Calculated properties

An O atom (bonded to 2 Ga and 1 Zn; 3.84 Å from the defect) at an O vacancy (charge +2; the missing O was bonded to 1 In, 2 Ga and 1 Zn; nearest metals Ga at 2.2 Å, Ga at 2.2 Å, In at 2.3 Å, Zn at 2.7 Å and In at 3.3 Å) in InGaZnO4 in the amorphous state was studied in HSE06 on r2SCAN geometries (remark: such values missed their lab check; a learned potential made the glass), where its ¹⁷O QCC (C_Q) equals 5.78 MHz.